First-principles data

## ordered W0.5Mo0.5Se2, freestanding sheet, +2% biaxial strain in its plane
PBE0@PBE results
theoretical energy band gap: 2.42 eV

## Ruddlesden–Popper potassium tetrafluoronickelate(II), -1.2% biaxial strain in the (001) plane
vdW-DF-cx results
theoretical energy band gap: 0.36 eV